DFT results

compound, symmetry, functional, mean atomic volume [Å^3/atom]
ThBaSb2, R-3m, r2SCAN+rVV10, 37.5
NbKO2, P21/m, r2SCAN+rVV10, 12.8